Simulation summary

organosilicate glass (SiCOH) with two methyl groups to three Si (modelled as Si27C18O45H54), reaction Si-O + H2O → Si-OH + H-O of one molecule with one Si-O bond, at one 1.61 Å bond picked as typical, with the attacked Si bonded to 4 O, and the leaving O to 2 Si at an angle of 145° to the bond
functional: PBE0-D3(BJ) on r2SCAN+rVV10 geometries
remark: not checked against measurements; the glass is a bond-switching model
ΔE(free molecule + empty glass → pre-reaction complex): -0.43 eV